DD-PBE0 gives interstitial O in amorphous In-Ga-Zn oxide (In:Ga:Zn = 2:1:2) (at a site where it rests at charge 0 as a peroxide ion, with O bonded to Zn at 2.10 Å, In at 2.20 Å, In at 2.23 Å, and O bonded to In at 2.30 Å, In at 2.41 Å, In at 2.44 Å) (remark: a learned potential made the glass; not checked against measurements, and a related check on crystals missed; a single hole may be bound too weakly; one site in one model) an effective correlation energy U of -1.23 eV. TASK predicts that an Al vacancy near the interface of SiO2 on polar Al0.25Ga0.75N surfaces (1.4 Å inside Al0.25Ga0.75N from its N-polar (000-1) interface with SiO2 (interface 2), bonded to 4 N) (remark: one site in one model; the defect moves or rebonds away from this site; includes a wider rearrangement of the stack; the same calculation in HSE06 missed its lab check) has a defect effective U parameter centered on charge state 0 of -1.14 eV and a defect effective U parameter centered on charge state -1 of 1.12 eV. r²SCAN gives Si_C near the nitrided SiO2/4H-SiC(11-20) heterointerface (4H-SiC side of interface 2, depth 6.8 Å, site with 4 Si neighbors) (remark: one site in one model; the same calculation in HSE06 missed its lab check) a defect effective U parameter centered on charge state +1 of 0.38 eV. HISS predicts that N-on-O substitutional defect near the amorphous HfO2/amorphous InGa3Zn2O8 heterointerface (interface 1, depth 6.4 Å into a-InGa3Zn2O8, CN(Ga) = 2, CN(In) = 1) (remark: one site in one model; the same calculation in HSE06 missed its lab check) has a defect effective U parameter centered on charge state 0 of 0.32 eV. HISS predicts that interstitial O near the interface of HfO2 on GaN(0001) (1.0 Å into the amorphous HfO2 from interface 1, the Ga face, (0001), of GaN against HfO2, bonded to 2 Ga + 1 N at charge +2, bonded to 1 Ga + 2 Hf at charge -2) (remark: one site in one model; the defect moves or rebonds away from this site; its depth differs with its charge; the same calculation in HSE06 missed its lab check) has a defect effective U parameter centered on charge state +1 of 0.00 eV. HISS gives oxygen vacancy near the a-La2O3/a-SiO2 interface (z = 1.5 Å into a-La2O3 (z = 0 at interface 2), bonding neighbors: 4 La) (remark: one site in one model; a nearby site is lower; a lower state of another sort isn't counted; not converged with the cell's size; a lower structure may be missing; the same calculation in HSE06 missed its lab check) a defect effective U parameter centered on charge state +1 of 0.11 eV. r²SCAN predicts that an O vacancy near the interface of orthorhombic HfO2(100) on amorphous Al2O3 (0.1 Å into the orthorhombic HfO2 from interface 2, at a site bonded to 1 Al + 2 Hf) (remark: one site in one model; the same calculation in HSE06 missed its lab check) has a defect effective U parameter centered on charge state +1 of -0.63 eV and a defect effective U parameter centered on charge state 0 of 1.54 eV. r²SCAN gives a near-interface interstitial O atom in the Al2O3-on-GaN(0001) stack (2.2 Å into the GaN from interface 1, the Ga face, (0001), of GaN against Al2O3, bonded to 4 Ga at charge +2, bonded to 3 Ga at charge -2) (remark: one site in one model; includes a wider rearrangement of the stack; the defect moves or rebonds away from this site; its depth differs with its charge; the same calculation in HSE06 missed its lab check) a defect effective U parameter centered on charge state +1 of 0.93 eV and a defect effective U parameter centered on charge state 0 of 1.18 eV. r²SCAN predicts that a Ge vacancy near the HfO2/Ge(001) interface (interface 1: upper (001) face of Ge next to HfO2, distance into Ge: 3.2 Å, site coordination: 4 Ge) (remark: one site in one model; includes a wider rearrangement of the stack; not converged with the cell's size; an unsure charge correction; the same calculation in HSE06 missed its lab check) has a defect effective U parameter centered on charge state 0 of -0.53 eV. HISS gives a Si vacancy near the interface of SiO2 on Si0.75Ge0.25(110) strained to Si (0.8 Å into the Si0.75Ge0.25 from interface 2, at a site bonded to 1 O + 3 Si) (remark: one site in one model; includes a wider rearrangement of the stack; not converged with the cell's size; the same calculation in HSE06 missed its lab check) a defect effective U parameter centered on charge state -1 of 0.77 eV. r²SCAN predicts that oxygen vacancy near the a-ZrO2/a-SiO2 interface (z = 4.0 Å into a-ZrO2 (z = 0 at interface 2), bonding neighbors: 3 Zr) (remark: one site in one model; a nearby site is lower; a lower state of another sort isn't counted; a lower structure may be missing; the same calculation in HSE06 missed its lab check) has a defect effective U parameter centered on charge state +1 of 0.63 eV. TASK gives gallium interstitial close to the amorphous Al2O3/amorphous InGaZn4O7 interface (0.2 Å deep in a-Al2O3 from interface 1, 4 O bonded in charge state +3, 3 O + 2 Zn bonded in charge state +1) (remark: one site in one model; includes a wider rearrangement of the stack; the defect moves or rebonds away from this site; not converged with the cell's size; its depth differs with its charge; the same calculation in HSE06 missed its lab check) a defect effective U parameter centered on charge state +2 of -1.14 eV. HISS gives oxygen vacancy (V_O) in the vicinity of the Al2SiO5/GaN(0001) interface (interface 1: Ga-polar GaN (0001) vs. amorphous Al2SiO5, site 3.3 Å inside the Al2SiO5, bonded to 2 Al + 1 Si) (remark: one site in one model; includes a wider rearrangement of the stack; not converged with the cell's size; a lower structure may be missing; the same calculation in HSE06 missed its lab check) a defect effective U parameter centered on charge state +1 of -2.83 eV. TASK predicts that N on O's site near the interface of Al2O3 on Al0.25Ga0.75N(0001) (1.0 Å into the amorphous Al2O3 from interface 1, the Ga face, (0001), of Al0.25Ga0.75N against Al2O3, at a site bonded to 2 Al + 1 Ga) (remark: one site in one model; includes a wider rearrangement of the stack; not converged with the cell's size; the same calculation in HSE06 missed its lab check) has a defect effective U parameter centered on charge state +1 of -0.97 eV. HSE06 gives V_Ga near the interface of pseudomorphic In0.5Ga0.5As on InP(001) (interface 1, 5.2 Å into In0.5Ga0.5As, 4×As coordination) (remark: one site in one model; the defect moves or rebonds away from this site; a broken-symmetry spin state; this method missed its lab check) a defect effective U parameter centered on charge state -1 of -0.31 eV. HSE06 predicts that V_Ga near the interface of pseudomorphic Al0.25Ga0.75N on GaN(0001) (1.0 Å into the GaN from interface 1 (Ga-face (0001) GaN against Al0.25Ga0.75N), site bonded to 4 N) (remark: one site in one model; the defect moves or rebonds away from this site; a broken-symmetry spin state; this method missed its lab check) has a defect effective U parameter centered on charge state +2 of -0.06 eV and a defect effective U parameter centered on charge state +1 of -0.17 eV. r²SCAN gives O vacancy close to the Ge(001)/Al2O3 interface (6.0 Å inside amorphous Al2O3 from interface 1 between Al2O3 and the upper (001) surface of Ge, 3-fold Al-coordinated site) (remark: one site in one model; includes a wider rearrangement of the stack; not converged with the cell's size; a lower structure may be missing; the same calculation in HSE06 missed its lab check) a defect effective U parameter centered on charge state +1 of -2.14 eV. TASK predicts that oxygen vacancy near the a-La2O3/a-HfO2 interface (z = 4.1 Å into a-HfO2 (z = 0 at interface 2), bonding neighbors: 3 Hf) (remark: one site in one model; the same calculation in HSE06 missed its lab check) has a defect effective U parameter centered on charge state 0 of 0.99 eV and a defect effective U parameter centered on charge state -1 of -0.14 eV. HSE06 predicts that Ga on Si's site near the interface of SiO2 on the polar faces of GaN (2.0 Å into the amorphous SiO2 from interface 2, the N face, (000-1), of GaN against SiO2, at a site bonded to 1 N + 3 O) (remark: one site in one model; involves a charge at which the stack's own anions bond to each other; this method missed its lab check) has a defect effective U parameter centered on charge state 0 of 0.70 eV. r²SCAN predicts that hydrogen interstitial close to the amorphous Al2O3/amorphous Si3N4 interface (amorphous Si3N4 layer, 1.1 Å away from interface 2, bonded to 1 oxygen when the charge is +1, and to 1 aluminum and 1 silicon when it is -1) (remark: one site in one model; its depth differs with its charge; the same calculation in HSE06 missed its lab check) has a defect effective U parameter centered on charge state 0 of -0.96 eV. TASK gives interstitial hydrogen close to the interface of a-HfO2 on 1L WS2 (0.4 Å into monolayer WS2 from interface 1, bonded to 1 O in charge state +1 and to 1 Hf in charge state -1) (remark: one site in one model; its depth differs with its charge; the same calculation in HSE06 missed its lab check) a defect effective U parameter centered on charge state 0 of -3.29 eV. HSE06 predicts that an N dangling bond (backed by two Si and one Ga) near the interface of Si3N4 on the polar faces of Al0.25Ga0.75N (1.3 Å into the amorphous Si3N4 from interface 1, the metal face, (0001), of Al0.25Ga0.75N against Si3N4) (remark: one site in one model; the carrier is trapped on other atoms nearby; involves a charge at which the stack's own anions bond to each other; this method missed its lab check) has a defect effective U parameter centered on charge state 0 of 0.07 eV. DD-PBE0 gives low-density a-InGaZnO4 (5.53 g/cm³) with interstitial O (at a site where it rests at charge 0 as a peroxide ion, with O bonded to Zn at 1.89 Å, In at 2.10 Å, and O bonded to Ga at 1.88 Å, Zn at 2.13 Å) (remark: a learned potential made the glass; not checked against measurements, and a related check on crystals missed; a single hole may be bound too weakly; one site in one model) an effective correlation energy U of -0.58 eV. r²SCAN predicts that O vacancy close to the Si(001)/HfSiO4 interface (depth 2.7 Å in a-HfSiO4 from interface 1, top Si(001) face/HfSiO4, site bound to 1 Si and 2 Hf) (remark: one site in one model; includes a wider rearrangement of the stack; not converged with the cell's size; a lower structure may be missing; the same calculation in HSE06 missed its lab check) has a defect effective U parameter centered on charge state +1 of -0.64 eV. HSE06 predicts that a missing germanium atom near the interface of pseudomorphic Si0.5Ge0.5 on Si(001) (7.7 Å from interface 1 on the Si0.5Ge0.5 side, at a site with 3 Ge and 1 Si nearest neighbours) (remark: one site in one model; a nearby site is lower; a lower state of another sort isn't counted; the defect moves or rebonds away from this site; this method missed its lab check) has a defect effective U parameter centered on charge state -1 of 0.11 eV. HISS gives interstitial H near the interface of Si3N4 on GaN(1-100) (1.3 Å into the amorphous Si3N4 from interface 2, bonded to 1 N at charge +1, bonded to 1 Si at charge -1) (remark: one site in one model; the H stays a proton, with its electrons on the stack's own atoms; its depth differs with its charge; the same calculation in HSE06 missed its lab check) a defect effective U parameter centered on charge state 0 of -2.88 eV. TASK gives an In vacancy near the Al2O3/As-terminated In0.5Ga0.5As(001) interface (In0.5Ga0.5As side of interface 2, 8.4 Å in, lower (001) face of In0.5Ga0.5As with As termination against Al2O3, 4 As first neighbours) (remark: one site in one model; a broken-symmetry spin state; the same calculation in HSE06 missed its lab check) a defect effective U parameter centered on charge state -2 of 0.29 eV. TASK predicts that a near-interface oxygen interstitial in a-Al2O3/bixbyite-In2O3(001) (2.7 Å into the amorphous Al2O3 from interface 2, bonded to 1 Al + 1 In + 1 O at charge +2, bonded to 3 Al at charge -2) (remark: one site in one model; the defect moves or rebonds away from this site; its depth differs with its charge; the same calculation in HSE06 missed its lab check) has a defect effective U parameter centered on charge state 0 of 1.48 eV. TASK predicts that a Si vacancy near the SiO2/Si(111) interface (4.7 Å into the Si from interface 2, at a site bonded to 4 Si) (remark: one site in one model; a nearby site is lower; a lower state of another sort isn't counted; includes a wider rearrangement of the stack; its rebonding leaves an atom further out short of a bond; not converged with the cell's size; the same calculation in HSE06 missed its lab check) has a defect effective U parameter centered on charge state +1 of 0.40 eV. TASK predicts that S_O near the interface of monolayer MoS2 capped with amorphous HfO2 (z = 1.4 Å into a-HfO2 (z = 0 at interface 2), bonding neighbors: 3 Hf) (remark: one site in one model; includes a wider rearrangement of the stack; the same calculation in HSE06 missed its lab check) has a defect effective U parameter centered on charge state +1 of -1.33 eV. HSE06 predicts that interstitial O near the interface of orthorhombic HfO2(100) on amorphous SiO2 (0.1 Å into the orthorhombic HfO2 from interface 1, bonded to 1 Hf + 1 O at charge +1, bonded to 1 Hf + 1 Si at charge -2) (remark: one site in one model; this method missed its lab check) has a defect effective U parameter centered on charge state 0 of 1.06 eV and a defect effective U parameter centered on charge state -1 of -1.27 eV. HSE06+D3(BJ) gives an O vacancy near the a-Al2O3/SnO(001) interface (interface 2, 7.6 Å into SnO, 4×Sn coordination) (remark: one site in one model; not converged with the cell's size; this method missed its lab check) a defect effective U parameter centered on charge state +1 of 0.19 eV.